HSE06 gives silver at the hafnium position in m-hafnium oxide (lowest-energy configuration for each charge state) (remark: not checked against measurements) a lowest principal value of the elastic dipole (positive if it expands the crystal) (charge -1, Fermi level at the valence band top) of 0.3 eV, a middle principal value of the elastic dipole (positive if it expands the crystal) (charge -1, Fermi level at the valence band top) of 5.6 eV and a highest principal value of the elastic dipole (positive if it expands the crystal) (charge -1, Fermi level at the valence band top) of 11.3 eV.